DFT results

1. In4Al3N7 (indium aluminum nitride) in No. 44: r2SCAN lattice parameter along the a axis 3.317 angstrom, lattice parameter b 23.60 angstrom, c 4.705 angstrom, ρ_calc 5.755 g cm⁻³, average nearest-neighbour interatomic distance 1.960 angstrom, avg. distance from In to its 4 NNs 2.151 angstrom